Formula & Space group & System & Functional & Remark & Result \\
\hline
HZO & Pc & Si_Hf-C_O associate, polar orthorhombic phase, Hf and Zr in alternate (001) planes, charge +1, spin 1/2, on the O site with 2 Hf and 1 Zr at a mean 2.11 Å, about C1 symmetry, nucleus: Zr with 7 O at 2.02 to 2.87 Å and 1 C at 2.45 Å, 2.45 Å from the atom with the most spin & PBEsol on HSE06 geometries & the isotropic part is numerically unsure by about 3 MHz; the isotropic part lacks core polarization & isotropic component of the ⁹¹Zr hyperfine tensor 11.4 MHz \\
sapphire (alumina) & - & Mg_Al-C_O associate, charge 0, spin 1/2, about C1 symmetry, nucleus: Al with 5 O at 1.85 to 1.98 Å and 1 C at 2.05 Å, 2.05 Å from the atom with the most spin & HSE06 & the isotropic part lacks core polarization & a_iso(²⁷Al) 48.7 MHz; axial part b of the aluminum-27 hyperfine interaction (A∥ = A_iso + 2b) 7.32 MHz \\
bare Ru(0001) & - & band of the umbrella of CH3 bonded to In (2 modes per cell) at the reacting site after the step InMe3 → InMe2* + Me*, 1.0 nm² cell & rev-vdW-DF2 & such values missed their lab check in r2SCAN+rVV10; the product may have lower forms & intensity-weighted average harmonic wavenumber 1096 1/cm \\
amorphous InGaO_x (In/Ga = 1/5) & - & O atom (bonded to 3 Ga; 3.88 Å from the defect) at an O vacancy (charge 0; the missing O was bonded to 3 Ga; nearest metals Ga at 1.7 Å, Ga at 2.2 Å, Ga at 2.2 Å, Ga at 3.4 Å and Ga at 3.5 Å) & r2SCAN & such values missed their lab check; a learned potential made the glass; includes a lasting rearrangement of the glass & NQCC C_Q for ¹⁷O 5.71 MHz; quadrupolar asymmetry parameter ηQ 0.43 \\
amorphous InZnO_x (In/Zn = 5/1) & - & O atom (bonded to 4 In at 2.11 to 2.44 Å), non-defective cell, melt-quench realization 4 & LAK on r2SCAN geometries & such values missed their lab check; a learned potential made the glass & NQCC C_Q for ¹⁷O 1.94 MHz \\
tetragonal P4mm BaTiO₃(001) slab between two VN(001) contacts held at the same potential & - & 16 cation planes thick, ending in TiO2 below and BaO above, rock-salt VN strained to fit the film, abrupt single-domain model, at the bottom electrode & PBEsol on r2SCAN+rVV10 geometries & the same calculation in r2SCAN+rVV10 missed its lab check; carriers spilled into the film in r2SCAN+rVV10, so barriers and fields reflect a pinned band edge, not the interface; includes any change in the interface's bonding & n-type Schottky barrier for P away from the electrode relative to P toward it -0.06 eV \\
4H-SiC(0001) slab with one OH adsorbed on every first-layer Si atom & - & band of the bend of OH bonded to Hf and Si (2 modes per cell) at the reacting site after the step O-H* + HfCl4 → O-HfCl3* + HCl, supercell cross-section 1.0 nm² & rev-vdW-DF2 & not checked against measurements; an idealized termination; the product may have lower forms & IR intensity per cell with the field normal to the surface 140 km/mol \\
TaP & I41md & free-standing 1.57 nm diameter [110] nanowire, 58 atoms per repeat, as Ta29P29, 300 K, current along the wire, by projection on atomic spheres & r2SCAN & partly reconstructed from the ideal cut; magnetic here, unlike the bulk, perhaps spuriously; another spin state competes & fraction of the ballistic conductance carried by undercoordinated atoms 68.0 % \\
clean W(110) dosed with 14.2 F atoms per nm² & - & one impact of a neutral 25 eV Ar atom, along the surface normal, aimed 0.1 Å off the outermost atom (F), line of flight 0.08 Å from F located 1.6 Å above the top and 1.37 Å from W at the top, substrate at 0 K, depths positive below the host's highest atom, negative above & r2SCAN molecular dynamics & one trajectory, not a mean & Ek(slab) after 1.2 fs 0.00 eV; Ek(slab) after 7.1 fs 0.00 eV; Ek(slab) after 13 fs 0.08 eV; Ek(slab) after 20.5 fs 4.60 eV; Ek(slab) after 21.8 fs 6.69 eV; Ek(slab) after 48.7 fs 18.62 eV \\
bulk MgF₂ crystal & P42/mnm & etch reaction MgF2(s) + 2 Htfac(g) → Mg(tfac)2(g) + 2 HF(g) (tfac = trifluoroacetylacetonate) & ωB97M-V//r2SCAN+rVV10 & only r2SCAN+rVV10 has a lab check's verdict & overall reaction energy per atom removed 2.43 eV \\
CoFe & Pm-3m & in shear on (110) along [001], other stresses relaxed & PBEsol & - & min. phonon freq. (14% shear strain, small-supercell q-points, excl. Γ acoustic modes, imaginary if < 0) 2.97 THz; min. phonon freq. (17.5% shear strain, small-supercell q-points, excl. Γ acoustic modes, imaginary if < 0) 1.21 THz \\
surface step Si₂H₆* + I* → SiH₃SiH₂* + HI* on the Si-terminated NbSi₂(101̄2) surface carrying 5.2 preadsorbed I per nm² & - & cell cross-section 1.53 nm^2 & rev-vdW-DF2 & this method missed its lab check on clean surfaces' barriers; the layer rearranges into a higher form than its reference, and a lower one may exist; the barrier may be too high, as the path starts above the reactants' lowest state & reverse activation barrier from the separately adsorbed products 2.74 eV \\
amorphous InGaZnO₄ with 6.9 OH/nm² & - & band of the rock of CH3 bonded to Ga (mixed with the Ga-O stretch of OH bonded to Ga; the lower in wavenumber of 2 such; 2 modes per cell) at the reacting site before the step O-GaMe2* + H2O → O-GaMe(OH)* + CH4 (earlier: GaMe3 binds at O-H and loses Me as CH4), supercell cross-section 1.2 nm² & PBEsol & not checked against measurements; one small patch, and a learned potential made the glass; noisy force constants; rough, from few k-points & in-plane infrared intensity Ix + Iy per cell 17 km/mol \\
gas-phase reaction TiH₂I₂ + H₂ → TiH₃I + HI & - & - & ωB97X-D3(BJ) & - & length of the newly formed Ti–H bond in the first product 1.68 Å; Mayer bond order of the new Ti-H bond in the first product 0.97; Ti Hirshfeld charge (first product) 0.46 e; r(H–I) for the bond formed in the second product 1.61 Å; Mayer bond order of the new H-I bond in the second product 0.99 \\
SiHI₃* → SiI₃* + H* elementary reaction on Si-terminated ZrSi₂ ((021) facet, axes c < a < b) & - & - & harmonic transition-state theory on rev-vdW-DF2 & this method missed its lab check on barriers; the path may rise further; only an estimate, as no saddle converged & decadic logarithm of the forward rate coefficient in s⁻¹ at 200 °C 11.1; decadic logarithm of the forward rate coefficient in s⁻¹ at 300 °C 11.3; decadic logarithm of the forward rate coefficient in s⁻¹ at 400 °C 11.5; log10 kb (s⁻¹ per site, unit coverages) at 300 °C -0.2; log10 of the reactive sticking coefficient at 300 °C 0.0 \\
ferroelectric lithium niobate & R3c & vanadium dopant on a Li site & HSE06 & less sure for a partly filled d or f shell; the host's gap is unsure; this method missed its lab check & transition level (-1/+1) above Ev 4.73 eV; transition level (-1/+1) below Ec 0.40 eV; double acceptor level (-2/-1) above Ev 4.79 eV; double acceptor level (-2/-1) below Ec 0.34 eV \\